DFT results

| Compound | Symmetry | System | Method | Remark | Result |
|---|---|---|---|---|---|
| Pt$_{2}$Si | I4/mmm | freestanding NW (wire axis ∥ [110], D = 0.8 nm), 18 atoms per unit cell, composition Pt$_{12}$Si$_{6}$ | PBEsol on rescaled r2SCAN geometries | - | density of states at the Fermi level 0.400 states/(eV atom) |
| TaAs | I41md | free-standing 2.34 nm thick (001) film, 16 atomic layers, unlike faces with the top one Ta-terminated | r2SCAN | a lower magnetic state may have been missed; the relaxation wasn't fully converged; magnetic here, unlike the bulk, perhaps spuriously | density of states at the Fermi level 0.263 states/(eV atom) |
| Ru | P6$_{3}$/mmc | random distribution of Ar on the Ru sublattice, c = 3.1/100 per lattice site | LDA on PBEsol geometries | - | density of states at the Fermi level 0.83 states/(eV atom) |
| NiSi | Pnma | self-supporting film (orientation (010), thickness 0.67 nm), slab of 4 atomic layers, ordered Cl adlayer (3.5 atoms/nm²) on the top surface | PBEsol on rescaled r2SCAN geometries | - | N(E$_{F}$) per atom of the conductor 0.342 states/(eV atom) |
| Al$_{3}$Sc | Pm$\bar{3}$m | random distribution of Zn on the Al sublattice, 2.9 defects per 100 lattice sites, i.e. 4% of the Al sublattice | PBEsol | - | density of states at the Fermi level 0.31 states/(eV atom) |
| OsAl | Pm$\bar{3}$m | self-supporting film (orientation (111), thickness 3.03 nm), atomic layers: 35, termination: Al on both faces | PBEsol on rescaled r2SCAN geometries | - | density of states at the Fermi level 0.750 states/(eV atom) |
| TaSi$_{2}$ | P6$_{2}$22 | self-supporting film (orientation (10$\bar{1}$0), thickness 1.2 nm), 17 atomic planes, both surfaces truncated at the Si plane 0.66 Å above the next Si plane | r2SCAN | - | density of states at the Fermi level 0.498 states/(eV atom) |
| Ta | Im-3m | randomly placed Ga atoms on Ta sites, 12.0 per 100 lattice sites | PBEsol | - | density of states at the Fermi level 1.0 states/(eV atom) |
| amorphous Ta48C12N40 | - | melt-quenched | r2SCAN on PBEsol geometries | some light atoms bonded to each other; a learned potential made the glass | density of states at the Fermi level 0.29 states/(eV atom) |
| Ni$_{3}$Al | Pm$\bar{3}$m | vacancies created by randomly removing Ni atoms, defect site fraction 12.0/100 overall, 16% on Ni sites, spin-polarized with FM initial guess | LDA on PBEsol geometries | any ferromagnetism of this host is weak, and may not be real; a cell changed shape, which a film might not allow | density of states at the Fermi level 1.1 states/(eV atom) |
| NiAl | Pm$\bar{3}$m | random distribution of W on the Al sublattice, 11.8 defects per 100 lattice sites, i.e. 24% of the Al sublattice | LDA on PBEsol geometries | - | density of states at the Fermi level 0.57 states/(eV atom) |
| Rh | Fm-3m | randomly placed Sn atoms on Rh sites, 5.8 per 100 lattice sites | r2SCAN on PBEsol geometries | - | density of states at the Fermi level 1.2 states/(eV atom) |
| Al$_{3}$Ir | P6$_{3}$/mmc | self-supporting film (orientation (11$\bar{2}$0), thickness 1.49 nm), number of atomic layers N = 7 | r2SCAN | - | density of states at the Fermi level 0.147 states/(eV atom) |
| RhSi | Pnma | freestanding NW (wire axis ∥ [100], D = 0.61 nm), 12 atoms per unit cell, composition Rh$_{6}$Si$_{6}$ | PBEsol on rescaled r2SCAN geometries | functionals differ widely on its moments | density of states at the Fermi level 0.899 states/(eV atom) |
| TiSi$_{2}$ | Cmcm | self-supporting film (orientation (010), thickness 1.58 nm), 11 atomic planes, both surfaces ending in Si 1.99 Å above the adjacent Ti plane as cut | RPBE on rescaled r2SCAN geometries | - | density of states at the Fermi level 0.405 states/(eV atom) |
| Al$_{3}$Hf | I4/mmm | self-supporting film (orientation (001), thickness 2.88 nm), Al3Ti-type (D022), 13 atomic planes, Al-terminated top and bottom | PBEsol + non-self-consistent spin-orbit coupling on rescaled r2SCAN geometries | - | density of states at the Fermi level 0.349 states/(eV atom) |
| Al | Fm-3m | randomly placed Ir atoms on Al sites, 12.0 per 100 lattice sites | PBEsol | - | density of states at the Fermi level 0.35 states/(eV atom) |